Calculated properties

* rutile tin(IV) oxide, Mn atom occupying a Sn lattice site, charge -1, spin 2, about C2h symmetry, nucleus: Sn with 6 O at 2.00 to 2.08 Å, 3.71 Å from the atom with the most spin, mean of 2 alike: r2SCAN on HSE06 geometries site spin magnetisation (Voronoi-cell integration) 0.004 electrons
* alpha-aluminum(III) oxide, La-Zr pair (La_Al–Zr_Al), charge 0, spin 1/2, about C3 symmetry, nucleus: Al with 6 O at 1.84 to 2.01 Å, 3.56 Å from the atom with the most spin, mean of 3 alike: DD-PBE0 on HSE06 geometries (remark: the isotropic part lacks core polarization) a_iso(²⁷Al) 3.46 MHz, ²⁷Al anisotropic hyperfine constant b (A∥ = a + 2b) 0.55 MHz
* HCO adsorbed on Al-terminated NiAl(100): rev-vdW-DF2 Bader charge on the adsorbate (net) -2.30 e, adsorbate-induced work function change, one adsorbate per 1.0 nm² -0.03 eV, highest adsorbate normal-mode frequency (harmonic approximation) 2993 cm-1
* tungsten(IV) selenide, recoiling Se atom, 2H polytype, coordinated by 3 W, 150-atom supercell, T = 0 K, r2SCAN+rVV10 lattice parameters, recoil direction about 3° from [101̄0] and 65° from the direction to a bonded neighbor, impact parameter 1.5 Å with the W atom 3.9 Å ahead, single trajectory at a recoil energy of 51.4 eV: PBEsol on r2SCAN geometries (remark: not checked against measurements) excess energy of the relaxed damaged cell over the undamaged cell 7.03 eV
* amorphous InGaZnO_x (In/Ga/Zn molar ratio 1/1/4), In atom (with a share of the trapped electrons; neighbours O at 2.16, 2.20, 2.29, 2.40 and 2.55 Å; nearest metal Zn at 2.65 Å; 5.23 Å from the defect) at interstitial H (charge -1; as a hydroxyl; nearest metals Ga at 2.4 Å, Ga at 2.6 Å, Ga at 2.6 Å, Zn at 2.7 Å and Zn at 2.8 Å): HSE06 on r2SCAN geometries (remark: such values missed their lab check, which had only other elements; a learned potential made the glass; it may ionize in a larger cell; metals trap two of the electrons, and in HSE06 such forms are almost never as stable as charge +1; includes a lasting rearrangement of the glass) ¹¹⁵In quadrupolar coupling constant C_Q -272 MHz, electric field gradient asymmetry parameter 0.56
* gaseous NbI, name: niobium monoiodide: binary-encounter-Bethe (BEB) theory on G0W0 levels//ωB97X-D3(BJ) (remark: not checked against measurements) electron-impact TICS at 8 eV 0.287 Å², electron-impact TICS at 10 eV 1.53 Å², electron-impact TICS at 12 eV 3.60 Å², electron-impact TICS at 15 eV 6.27 Å², electron-impact TICS at 20 eV 9.23 Å², electron-impact TICS at 30 eV 12.2 Å²
* an antiparallel bilayer of MgCl2 in AbC AcB stacking, sites lettered from the bottom, anions in capitals: optB86b-vdW (remark: not checked against measurements) calculated band-gap energy 5.85 eV
* Al(C2H5)3 adsorbed on Al-terminated RuAl(100) precovered with 1.9 dmbd per nm², 1.61 nm² cell, dmbd: 2,3-dimethylbutadiene: r2SCAN+rVV10//rev-vdW-DF2 (remark: the same calculation in rev-vdW-DF2 missed its lab check on clean surfaces; the clean surface's cell may differ in width) change in E_ads with respect to the pristine surface (positive = less strongly bound) 0.70 eV
* a-In-Zn-O (cation ratio In:Zn = 1:5), O atom (bonded to 2 In and 2 Zn; 3.29 Å from the defect) at an O vacancy holding one H (charge +1; as H on metal; the missing O was bonded to 2 In and 2 Zn; nearest metals Zn at 1.9 Å, In at 2.2 Å, In at 2.4 Å, Zn at 2.7 Å and Zn at 3.6 Å): DFT-r2SCAN (remark: such values missed their lab check; a learned potential made the glass) oxygen-17 quadrupolar coupling C_Q 4.24 MHz, electric field gradient asymmetry parameter 0.62
* homogeneous gas reaction in which SiCl(CH₃)₃ and GeH₄ swap ligands to yield SiH(CH₃)₃ and GeH₃Cl: CCSD(T)//ωB97X-D3(BJ) (remark: not checked against measurements) enthalpy change from reactants to products at 298 K 49.5 kJ mol⁻¹
* Li/In co-substituted wurtzite ZnO with cation-site fractions of 25% Li and 25% In, no applied stress, one quasirandom Zn₂₄Li₁₂In₁₂O₄₈ supercell, single-domain homogeneous reversal by way of the h-BN-type structure: HSE06 on r2SCAN+rVV10 geometries (remark: not checked against measurements) activation barrier for ferroelectric switching 54.0 meV per formula unit
* amorphous InGaZnO_x (In/Ga/Zn molar ratio 2/1/3), Zn atom (bonded to 4 O; 2.14 Å from the defect) at an O vacancy holding one H (charge +1; as H on metal; the missing O was bonded to 1 Ga and 2 Zn; nearest metals Ga at 1.8 Å, Zn at 1.9 Å, Zn at 2.1 Å, Zn at 2.9 Å and Ga at 3.3 Å): LAK on r2SCAN geometries (remark: such values missed their lab check; a learned potential made the glass) zinc-67 quadrupolar coupling C_Q 17.1 MHz
* rutile (titanium(IV) oxide), Al-F pair (Al_Ti–F_O), charge -1, spin 1/2, about C1 symmetry, nucleus: Ti with 6 O at 1.92 to 2.00 Å, 3.57 Å from the atom with the most spin, mean of 2 alike: DFT-HSE06 (remark: hardly checked against measurements for such a metal; much of the isotropic part may be the PAW potential's error; the orbital term is left out, and may be large) smallest-magnitude principal value of the ⁴⁷Ti hyperfine tensor -1.93 MHz, ⁴⁷Ti principal hyperfine coupling constant (intermediate in magnitude) -2.22 MHz, largest-magnitude principal value of the ⁴⁷Ti hyperfine tensor -3.29 MHz, a_iso^core(⁴⁷Ti) 1.08 MHz
* H-terminated Si(100)-(2×1) (one H per dimer atom), band of the C-C stretch of CH bonded to two C (mixed with the bend of CH bonded to two C; the 2nd highest in wavenumber of 4 such; one mode per cell) at the reacting site after the step Si-H* + SiPh(OMe)3 → Si-SiPh(OMe)2* + MeOH, cell area 1.2 nm²: DFT-PBEsol (remark: not checked against measurements; the product may have lower forms; rough, from few k-points) IIR per cell (in-plane, x + y) 0.0 km/mol
* zircon (ZrSiO₄), Al-H pair (Al_Si–Hᵢ), charge -1, spin 1/2, about C1 symmetry, nucleus: Si with 4 O at 1.62 to 1.63 Å, 2.98 Å from the atom with the most spin: PBEsol on HSE06 geometries (remark: this charge is never the stable one) site spin magnetisation (Voronoi-cell integration) 0.001 electrons
* second transition state in the aqueous cleavage of the Si-O bond of Si(OSiH3)3-OH (a cluster model of SiO2) by OH⁻ with N(CH3)4⁺, 3 further explicit waters, etchant at 1 mol/L, its parts already together, associative path; at this point: Si-O breaks and H transfer: B3LYP-D4/C-PCM d(Si–O) for the bond to the leaving group 2.408 angstrom, imag. freq. (abs. value) 186 cm-1